rearranged form of amorphous Al2O3 with F, after replacing 2.7 O per nm² by 2 F each, reaction O(surface) + F2(g) → 2 F(surface) + 1/2 O2(g), 1.11 nm² cell; rev-vdW-DF2//r²SCAN+rVV10 (remark: not checked against measurements; one patch of a glass that a learned potential made); average reaction energy from zero to this coverage: -4.46 eV
hydrogen-terminated Si(001) 2×1 surface, band of the wag of SiH2 bonded to two Si (2 modes per cell) at the reacting site before the step H* + H* → H2(g) (with one atom from each of two neighbouring top atoms that aren't dimerised (SiH-H and SiH-H); each site atom also has an outer H), lateral cell size 2.4 nm²; rev-vdW-DF2; intensity-weighted mean harmonic frequency: 635 cm-1
dissociative attachment (e + IrS → Ir + S⁻, gas phase); PBE0-D3(BJ)//ωB97X-D3(BJ) (remark: not checked against measurements; includes a large, rough spin-orbit shift); 0 K thermochemical limit for the reaction: 2.14 eV
Al-for-Ga substitution with extra H near the interface of a-SiO<sub>2</sub> capping a-InGaZnO<sub>4</sub> (model 2), 6.4 Å from interface 1 on the amorphous InGaZnO<sub>4</sub> side; r²SCAN (remark: one site in one model; not checked against measurements); E<sub>b</sub> (positive if bound) vs. interstitial H 5.0 Å into amorphous InGaZnO<sub>4</sub>, E<sub>F</sub> at the valence band maximum of amorphous InGaZnO<sub>4</sub>: 0.63 eV; E<sub>B</sub>, positive when bound, relative to interstitial H 5.0 Å deep in amorphous InGaZnO<sub>4</sub>, E<sub>F</sub> at the centre of the amorphous InGaZnO<sub>4</sub> gap: 0.63 eV; E<sub>b</sub> (positive if bound) vs. interstitial H 5.0 Å into amorphous InGaZnO<sub>4</sub>, E<sub>F</sub> at the conduction band minimum of amorphous InGaZnO<sub>4</sub>: 0.63 eV
clean C54-TiSi<sub>2</sub>(001), N atom (bonded to 2 C and Si, and to Ti of the surface) of intact adsorbed SiMe3(NMe2), adsorbate coverage of 0.64 per nm²; RPBE ΔSCF on r²SCAN+rVV10 geometries (remark: not checked against measurements; the thin slab distorts; the surface is metastable, as it has a lower form; a bond of the surface opens); N 1s core-level shift vs. N bound to 2 C and Si in gas-phase DMATMS after adding the work function of the adsorbate-free surface: -0.17 eV
the reaction SiHCl3* → SiCl3* + H* on Si-terminated TiSi(210) (axes b < c < a); optB88-vdW//rev-vdW-DF2 (remark: the same calculation in rev-vdW-DF2 missed its lab check); forward barrier E<sub>a</sub>,fwd, referenced to the adsorbed reactant: 0.02 eV; apparent activation energy relative to the gas-phase reactant: -1.38 eV
m-HfO<sub>2</sub>, As substitutional on Hf, N↑ − N↓ equivalent to 1 μB at q = -2 and 0 μB at q = -3; r²SCAN + one-dimensional multiphonon theory with HSE06 coupling (remark: one charge is never the lowest (negative U); the same atoms are lower as another defect; such values missed their lab check badly, and real capture can be far faster); electron trapping cross-section at 300 K, direct multiphonon mechanism, trap charge -2 before capture: 1.3e-20 cm²
clean copper (111) surface, reaction Ru(EtCp)(dmpd) → Ru(EtCp)* + dmpd* (Ru(EtCp)(dmpd) = (2,4-dimethylpentadienyl)(ethylcyclopentadienyl)ruthenium), lateral cell area: 0.88 nm²; optB88-vdW//r²SCAN+rVV10 (remark: not checked against measurements); energy of the adsorbed products relative to the separated reactants, with surface annealing: -0.08 eV
adsorbate-free Ru(0001), reaction OMe* + H* → MeOH (ligand's removal by adsorbed hydrogen; following MeOH → OMe* + H*), 1.01 nm² slab cell; rev-vdW-DF2//r²SCAN+rVV10 (remark: not checked against measurements); barrier height: 1.42 eV; ΔE‡_rev (adsorbed products): 0.75 eV; overall energy barrier including desorption (largest rise from any state to a later one): 1.42 eV
amorphous In-Ga-Zn oxide (In:Ga:Zn = 4:2:3), O atom (bonded to 2 In and 2 Zn; 3.43 Å from the defect) at interstitial H (charge -1; as H on metal; nearest metals In at 1.8 Å, Zn at 2.3 Å, In at 2.8 Å, Zn at 3.0 Å and Zn at 3.1 Å); r²SCAN (remark: not checked against measurements; a learned potential made the glass; usually not the lowest form at this charge; without the cell's charged background, about 0.2 eV higher per unit of positive charge; with the core hole its sign may differ); O 1s binding energy shift in the initial-state approximation, relative to the O mean in the pristine film: -0.72 eV; initial-state oxygen 1s core-electron binding energy minus that of the same atom without the defect: -0.04 eV
Cu3Au [Pm-3m], slip by 1/2[110] on (001), between atomic planes 1.87 Å apart; LDA on r²SCAN geometries (remark: not checked against measurements); γ<sub>usf</sub> with in-plane atomic positions held fixed and relaxation along the plane normal: 807 mJ/m²; generalised stacking fault energy at complete slip, with relaxation restricted to the normal direction: 53.9 mJ/m²
the gas-phase dissociative electron attachment e⁻ + InMe(NCO) → InMe⁻ + NCO; CCSD(T)//ωB97X-D3(BJ) (remark: not checked against measurements); 0 K thermochemical limit for the reaction: 2.42 eV
amorphous Ti<sub>37</sub>Al<sub>27</sub>C<sub>36</sub>, nspin = 1; RPBE on rescaled r²SCAN cells (remark: not checked against measurements; a learned potential made the glass); density: 3.79 g cm⁻³
amorphous In-Ga-Zn oxide (In:Ga:Zn = 1:2:1), In atom (bonded to 5 O; 3.37 Å from the defect) at interstitial H (charge -1; as a hydroxyl; nearest metals Ga at 2.4 Å, In at 2.5 Å, Ga at 3.0 Å, In at 3.3 Å and Ga at 3.3 Å); r²SCAN (remark: such values missed their lab check, which had only other elements; a learned potential made the glass; metals trap two of the electrons, and in HSE06 such forms are almost never as stable as charge +1; includes a lasting rearrangement of the glass); quadrupole coupling constant C_Q of ¹¹⁵In: -162 MHz; η<sub>Q</sub>: 0.79
amorphous InGaZnO<sub>4</sub>, O atom (bonded to 2 In and 1 Ga; 2.47 Å from the defect) at interstitial H (charge +1; as a hydroxyl; nearest metals Ga at 2.4 Å, Ga at 2.6 Å, In at 2.7 Å, In at 2.8 Å and In at 2.8 Å); r²SCAN (remark: not checked against measurements; a learned potential made the glass; without the cell's charged background, about 0.2 eV higher per unit of positive charge; with the core hole its sign may differ); O 1s binding energy shift in the initial-state approximation, relative to the O mean in the pristine film: -0.12 eV; initial-state oxygen 1s core-electron binding energy minus that of the same atom without the defect: 0.26 eV
coincidence interface of CoAl(110) with Si-terminated 3C-SiC(111), 8:11 coincidence cell, rotation angle 12.4°, SiC strained by 3.1% and -3.3%; GGA-PBEsol (remark: the same calculation in r2SCAN missed its lab check; an idealized interface; the interface was relaxed in a higher electronic state; its electronic or magnetic state is unsure); interfacial adhesion energy: 3.94 J/m²